DFT results

- Zr2Co2Au in P4/mbm, (100) surface plane, 10.4 Å thin film: MACE-MPA-0 (machine-learned potential) surface formation energy 1.86 J m⁻²
- HgZnSSe in P222_1, (110) surface plane, 4.1 Å thin film: PBEsol surface formation energy 0.23 J m⁻²
- NbNiGe in Pnma, (010) surface plane, 3.7 Å thin film: SG4 (remark: doubtful: it includes the strain energy of another functional's geometry) surface formation energy 2.33 J m⁻²
- InGa4P4As in R3m, (11-20) surface plane, 5.9 Å thin film: PET-OMat-S+D3(BJ) (machine-learned potential) surface formation energy 0.92 J m⁻²